Calculated properties

Q: What does r2SCAN give for Cr at the Σ5 symmetric tilt grain boundary on the (210) plane with [001] tilt axis in fcc Cu (solute at its minimum-energy site, area per solute 0.86 nm²)?
A: The shortest Cr–Cu interatomic distance involving the solute is 2.65 Å, the Bader charge of solute Cr is 0.77 e, the atomic magnetic moment of the Cr solute, Hirshfeld partitioning is 3.69 μ_B and the Voronoi volume of the Cr solute is 14.1 Å3.

Task: estimate the r2SCAN+rVV10 result for the band of the O-H stretch of weakly hydrogen-bonded OH bonded to Si (the lower in wavenumber of 2 such; 2 modes per cell) at the reacting site before the step O-H* + MoCl5 → O-MoCl4* + HCl on hydroxylated α-cristobalite SiO₂(101) (single silanols, 4.9 OH/nm²) (cell area 1.6 nm²) (remark: not checked against measurements).
Answer: IIR per cell (E ⊥ surface) 37 km/mol

Task: estimate the r2SCAN+rVV10 on r2SCAN geometries result for brittle cleavage along a (0001) sheet of Cd solutes occupying Ru lattice sites in Ru [#194] (3.95 Cd atoms/nm² (1 per 4 primitive surface cells), charge-neutral supercell, cleaved between atomic layers 2.13 Å apart) (remark: the same calculation in r2SCAN missed its lab check; r2SCAN probably overstates the clean faces' magnetism).
Answer: relaxed ΔW_sep per Cd atom (bulk-to-surface E_seg, negative if embrittling) -2.35 eV and relative shift of the relaxed separation work from the pure-crystal value -22.8 %

Task: estimate the r2SCAN result for the V_Co–P complex in CoSi [#198] (6 Co and 4 Si around P, with one Si hop giving V_Si + Si_Co) (remark: not checked against measurements).
Answer: interstitial P–vacancy binding energy without zero-point correction (positive = attractive) 3.38 eV and E_bind(P_i–vacancy) incl. ZPE (attraction positive) 3.39 eV

Task: estimate the PBEsol at r2SCAN's lattice result for the C–vacancy complex (C_{P}–V_{P}) in ZB InP (charge +2, Cs symmetry, local vibrational mode: the 3rd highest of 3, mainly a stretch of In-C).
Answer: vibrational wavenumber in the harmonic approximation using a cell with 64 sites and a single k point 456 cm-1

Q: What does rev-vdW-DF2 give for SiHCl₂ adsorbed on the Ru/Si-terminated (110) facet of RuSi with CsCl-type structure at an F precoverage of 12.3 per nm² (surface cell area 0.97 nm²) (remark: the surface itself rearranges; the layer rearranges into a lower form than its reference; an adsorbed state may be short-lived; the layer has a lower arrangement that the search missed; may include a further rebuilding of the surface)?
A: The q_Bader(ads) is 0.29 e, the change in work function due to adsorption is -0.50 eV and the harmonic ν_max of the adsorbate is 1796 cm-1.

Q: What does HSE06 on r2SCAN geometries give for an O atom (bonded to 1 Ga and 3 Zn; 3.24 Å from the defect) at an O vacancy (charge 0; the missing O was bonded to 2 Ga and 2 Zn; nearest metals Ga at 1.5 Å, Zn at 1.5 Å, Ga at 1.9 Å, Zn at 2.9 Å and Ga at 3.5 Å) in amorphous gallium zinc oxide with an atomic Ga:Zn ratio of 1:2 (remark: such values missed their lab check; a learned potential made the glass)?
A: The ¹⁷O QCC (C_Q) is 2.92 MHz.

Q: What does PBEsol ΔSCF on r2SCAN+rVV10 geometries give for a C atom (bonded to 3 H and In; one of 2 alike) of intact adsorbed InMe3 on bare, unpassivated amorphous Al₂O₃ (coverage = 0.90/nm2) (remark: its lab check passed, but had no case like this; one small patch, and a learned potential made the glass; partly dissociated, with a bond stretched by over 18%; at best metastable, as a reacted form is lower)?
A: The C 1s binding energy (referenced to the vacuum level of the adsorbate-free surface, calibrated to one measured line) is 289.64 eV.

Q: What does rev-vdW-DF2//r2SCAN+rVV10 give for the reaction Hf* + 4 F* + iPrOH(g) → Hf vacancy + HfF3(OiPr)(g) + HF(g) at a top Hf atom (originally bonded to 6 F; already out on the surface, 6.3 Å from its lattice site) on fluorinated (1̄11) facet of m-HfO₂ carrying 18.3 F per square nanometre (rebuilt surface, 1.31 nm² simulation cell) (remark: r2SCAN+rVV10 missed its lab check on which materials etch; the surface has many rebuilt forms, and lower ones may exist; the surface is metastable, as it has a lower form)?
A: The net reaction energy per atom removed is 2.33 eV.

Task: estimate the PBEsol on r2SCAN geometries result for C-site Au (Au_{C}) in Ti₃SiC₂ [#194] (remark: not checked against measurements).
Answer: defect formation energy of dissolved Au, carbon chemical potential from diamond, Au from its bulk 5.60 eV

Q: What does rev-vdW-DF2 give for the Al-terminated NiAl(100) surface with one Al atom at 2.9 Å depth replaced by Cu (remark: this method missed its lab check on pure metals; the clean slab may be magnetic)?
A: The Cu-for-Al substitution energy vs. solid copper and aluminum is 0.86 eV.

Task: estimate the ωB97M-V//ωB97X-D3(BJ) result for the gas-phase dissociation SbH(tBu)2⁻ → SbH(tBu)⁻ + tBu (remark: not checked against measurements; the ion is at best metastable).
Answer: fragmentation energy at 0 K 0.38 eV